Crystal	Space group	Theory	Result	measured
SnMo2O6	Pbcn	r²SCAN+U+rVV10	crystal density 6.47 g/cm3; energy relative to the most stable decomposition products 49 meV per atom	-
RhGa3P2	P3m1, No. 156	r²SCAN+rVV10	crystal density 5.61 g/cm3; energy relative to the most stable decomposition products 73 meV per atom; cohesive energy 4.19 eV/atom; Fermi-level density of states 0.08 per eV per atom	-
Ni3AlSn	Cmc21, No. 36	r2SCAN	crystal density 7.99 g/cm3; energy relative to the most stable decomposition products 27 meV per atom; cohesive energy 4.54 eV/atom; Fermi-level density of states 0.43 per eV per atom	-
Bi2FeO5	P1, No. 1	r²SCAN+U+rVV10	crystal density 8.60 g/cm3; energy relative to the most stable decomposition products 49 meV per atom	-
Bi2MnSnS6	P42/nnm, No. 134	r²SCAN+rVV10	crystal density 5.06 g/cm3; energy relative to the most stable decomposition products 134 meV per atom; cohesive energy 3.52 eV/atom	-
Ni3Mo2N4	Pc, No. 7	r2SCAN	crystal density 7.14 g/cm3; energy relative to the most stable decomposition products 68 meV per atom; cohesive energy 5.16 eV/atom; Fermi-level density of states 0.25 per eV per atom	-
ScSbSe2	P21/m, No. 11	r²SCAN+rVV10	crystal density 4.88 g/cm3; energy relative to the most stable decomposition products 59 meV per atom; cohesive energy 4.34 eV/atom	-
Pd3Sc2S6	Im-3m	rev-vdW-DF2	crystal density 3.91 g/cm3; energy relative to the most stable decomposition products 78 meV per atom	-
Rh2Si3Bi	P1, No. 1	r2SCAN	crystal density 7.68 g/cm3; energy relative to the most stable decomposition products 63 meV per atom; cohesive energy 5.04 eV/atom; Fermi-level density of states 0.19 per eV per atom	-
FeSiAsTe	P1, No. 1	r2SCAN	crystal density 4.97 g/cm3; energy relative to the most stable decomposition products 253 meV per atom; cohesive energy 3.53 eV/atom; Fermi-level density of states 0.19 per eV per atom	-
KCoO2	Pna21	r²SCAN+U	crystal density 3.54 g/cm3; energy relative to the most stable decomposition products 25 meV per atom	KCoO2 (tetragonal, P4/nmm): density 3.65 g/cm³ (powder, directly measured, not X-ray density)
CoMn2O5	P-1	r²SCAN+U	crystal density 4.91 g/cm3; energy relative to the most stable decomposition products 16 meV per atom	-
LaGe3N5	P212121	r2SCAN	crystal density 5.84 g/cm3; cohesive energy 4.96 eV/atom	-
TiRu3B2	Cmc21, No. 36	r2SCAN	crystal density 9.04 g/cm3; energy relative to the most stable decomposition products -21 meV per atom; cohesive energy 6.57 eV/atom; Fermi-level density of states 0.26 per eV per atom	-
Te2S5	P2/c, No. 13	r²SCAN+rVV10	crystal density 3.48 g/cm3; energy relative to the most stable decomposition products 50 meV per atom; cohesive energy 2.86 eV/atom	-
Hf2Zr2Mo3Mn5	R-3m, No. 166	r2SCAN	crystal density 8.99 g/cm3; energy relative to the most stable decomposition products 32 meV per atom; cohesive energy 4.90 eV/atom; Fermi-level density of states 0.67 per eV per atom	-
NiO	P63/mmc, No. 194	r²SCAN+U	crystal density 6.72 g/cm3; energy relative to the most stable decomposition products 79 meV per atom	NiO (bunsenite, Fm-3m): density 6.809 g/cm³ (X-ray density)
YZr2Te3	Imm2, No. 44	r²SCAN+rVV10	crystal density 7.06 g/cm3; energy relative to the most stable decomposition products 58 meV per atom; Fermi-level density of states 0.24 per eV per atom	-
NdFeSi	P4/nmm, No. 129	r2SCAN	crystal density 6.42 g/cm3; energy relative to the most stable decomposition products 67 meV per atom; Fermi-level density of states 0.68 per eV per atom	-
Ni2Pd7Sb	C2/m	r2SCAN	crystal density 11.07 g/cm3; energy relative to the most stable decomposition products 59 meV per atom; cohesive energy 4.19 eV/atom; Fermi-level density of states 0.67 per eV per atom	-
Hf2O3Se	C2/m, No. 12	r²SCAN+rVV10	crystal density 9.07 g/cm3; energy relative to the most stable decomposition products 52 meV per atom; cohesive energy 7.34 eV/atom	-
CoPd2ZrO6	P2/m, No. 10	r²SCAN+U	crystal density 6.63 g/cm3; energy relative to the most stable decomposition products 111 meV per atom; Fermi-level density of states 0.21 per eV per atom	-
Zr3BN5	C2/m, No. 12	r2SCAN	crystal density 5.53 g/cm3; energy relative to the most stable decomposition products 86 meV per atom; cohesive energy 6.87 eV/atom	-
BaMnCrO6	P-3m1, No. 164	r²SCAN+U	crystal density 4.12 g/cm3; energy relative to the most stable decomposition products 114 meV per atom; Fermi-level density of states 0.16 per eV per atom	-